Crystal, Theory, Shortest molybdenum-molybdenum bond from adsorbate to surface [Å], Smallest bond length between F of the adsorbate and Mo of the surface [Å], Smallest bond length between O of the adsorbate and Mo of the surface [Å], Longest Mo-F bond length in the adsorbate [Å], Intra-adsorbate Mo–O bond length [Å], Intra-adsorbate O–H bond length [Å]
MoO(OH)F2 adsorbed on Mo(110), rev-vdW-DF2, 2.50, 2.21, 2.05, 2.07, 2.11, 0.98